Task: estimate the HISS result for B_Si–Vac_O in quartz (silica) (P3_221) (μ_tot(q = +1) = 0 μB, μ_tot(q = 0) = 1 μB, q = 0 in a metastable atomic configuration) (remark: such values missed their lab check).
Answer: lattice relaxation energy in charge state +1, starting from the relaxed structure of charge state 0 3.19 eV

Task: estimate the hybrid DFT (HSE06) result for Ga_Si in 4H-silicon carbide (at the h site of Si, total magnetic moment 1 μ_B for q = 0 and 0 μ_B for q = -1) (remark: such values missed their lab check).
Answer: lattice relaxation energy in charge state 0, starting from the relaxed structure of charge state -1 0.15 eV, Huang–Rhys factor in charge state 0, starting from the geometry of charge state -1 2.2, effective phonon energy at charge 0, 0/-1 configuration coordinate 41 meV, lattice relaxation energy in charge state -1, starting from the relaxed structure of charge state 0 0.31 eV, Huang–Rhys factor in charge state -1, starting from the geometry of charge state 0 4.4 and effective phonon energy at charge -1, 0/-1 configuration coordinate 58 meV